Simulation summary

1. PSe (P21/c, No. 14): r2SCAN+rVV10 effective hole mass along a direction tilted 4° from the normal to the a–b plane 3.2 m_0, b-axis hole effective mass 3.9 m_0, effective hole mass along a direction 4° from the a axis 5.0 m_0
2. C10H6Br4Cl2CoN2 (P-4b2): r2SCAN+rVV10 hole effective mass along [001] 10 m_0
3. TlYS2O8 (C2/m, No. 12): r²SCAN hole effective mass along a direction 6° from [10−1] 3.4 m_0, b-axis hole effective mass 6.3 m_0, hole effective mass along a direction 3° from [101] 8.9 m_0
4. C6H11NO4 (C2, No. 5): r2SCAN+rVV10 effective mass of holes in the a direction 2.0 m_0, b-axis hole effective mass 9.8 m_0
5. C13H16O4S (P21, No. 4): r2SCAN+rVV10 hole effective mass along a direction 9° from [101] 9.5 m_0, b-axis hole effective mass 13 m_0, [10−1] hole mass 20 m_0
6. Zn2Sr2Sb2O (P63/mmc, No. 194): r²SCAN m* of holes parallel to the (001) plane 0.24 m_0, hole effective mass along [001] 1.2 m_0
7. Ga2BiS4 (P4/nnc, No. 126): r²SCAN m* of holes parallel to the (001) plane 1.6 m_0, hole effective mass along [001] 6.5 m_0
8. Ag3InF6 (P21/c): r²SCAN b-axis hole effective mass 8.0 m_0, m_h at 9° to the (100) plane normal 15 m_0, hole effective mass m_h* at 9° from [001] 43 m_0
9. YbCN2 (Pnma): r²SCAN hole effective mass along [001] 8.4 m_0, b-axis hole effective mass 13 m_0
10. Be2BiCsCl8 (R-3, No. 148): r2SCAN+rVV10 m* of holes parallel to the (001) plane 8.8 m_0, hole effective mass along [001] 5.4 m_0
11. PuO(AsO4) (C2/c): r²SCAN hole effective mass m_h* at 19° from [001] 6.5 m_0, b-axis hole effective mass 11 m_0, m_h at 19° to the (100) plane normal 14 m_0
12. defect chalcopyrite Ga2CdSe4: r2SCAN+rVV10 m* of holes parallel to the (001) plane 0.98 m_0, hole effective mass along [001] 0.88 m_0
13. RbNa2AgF8 (P-1): r²SCAN hole effective mass along a direction 2° from [110] 42 m_0
14. AgCrHfS4 (P2): r²SCAN hole effective mass along a direction 12° from [10−1] 0.54 m_0, hole effective mass along a direction 15° from [101] 0.61 m_0, b-axis hole effective mass 4.4 m_0
15. C6H8AgBF4N4 (P-1, No. 2): r2SCAN+rVV10 hole effective mass along a direction 4° from [110] 0.97 m_0, hole effective mass along a direction 28° from [1−10] 8.3 m_0
16. RaNa3As2 (Immm, No. 71): r2SCAN+rVV10 effective mass of holes in the a direction 0.54 m_0, b-axis hole effective mass 1.1 m_0, hole effective mass along [001] 2.4 m_0
17. Pb2O3 (R-3, No. 148): r²SCAN m* of holes parallel to the (001) plane 1.1 m_0, hole effective mass along [001] 2.8 m_0
18. PbTlCsS2 (C2/m, No. 12): r2SCAN+rVV10 b-axis hole effective mass 0.55 m_0, effective hole mass along a direction 5° from the a axis 3.0 m_0, effective hole mass along a direction tilted 5° from the normal to the a–b plane 29 m_0
19. LaAuS2 (Pbcm): r²SCAN effective mass of holes in the a direction 0.53 m_0, hole effective mass along [001] 1.6 m_0, b-axis hole effective mass 2.6 m_0
20. SnIn2Rb2O6 (C2/m, No. 12): r²SCAN b-axis hole effective mass 1.8 m_0, effective hole mass along a direction 8° from the a axis 6.7 m_0, effective hole mass along a direction tilted 8° from the normal to the a–b plane 22 m_0
21. Sn2CrTlCl8 (P-1, No. 2): r2SCAN+U+rVV10 hole effective mass along a direction 18° from [111] 0.72 m_0, hole effective mass along a direction 23° from [01−1] 2.4 m_0, effective hole mass along a direction 20° from the a axis 11 m_0
22. PaPbNS2 (P4/nmm, No. 129): r2SCAN+rVV10 m* of holes parallel to the (001) plane 0.88 m_0, hole effective mass along [001] 3.7 m_0
23. PtIr2N10H30Cl10 (C2/m, No. 12): r2SCAN+rVV10 effective hole mass along a direction 3° from the a axis 6.7 m_0, b-axis hole effective mass 12 m_0, effective hole mass along a direction tilted 3° from the normal to the a–b plane 24 m_0
24. Ho2Ge2O7 pyrogermanate: r²SCAN m* of holes parallel to the (001) plane 22 m_0, hole effective mass along [001] 9.1 m_0